Within DFT-HSE06, La$_2$O$_2$Sb$_2$TiZn in P$\bar{4}$m2 is found to have a theoretical band gap of 0.00 eV. Within PET-OMat-S (machine-learned potential), intermetallic Pt$_2$Cu$_2$Zn in R$\bar{3}$m is found to have an elastic modulus C$_{44}$ of 40.79 GPa, a Poisson's ratio (Voigt–Reuss–Hill average) of 0.338, a speed of sound (longitudinal, polycrystalline) of 4.230 km s⁻¹, a polycrystalline transverse sound velocity of 2.095 km s⁻¹ and a θ$_D$ from elastic constants of 290.6 K. Within OFR2, Rb2Sc2P2S in I4/mmm is found to have a density of electronic states g(E) within roughly 0.2 eV on either side of the Fermi level of 0.298 states/eV per atom. Within DFT-HSE06, ordered SnS$_{0.6}$Se$_{1.2}$Te$_{0.2}$ in P3m1 is found to have a theoretical band gap of 0.00 eV.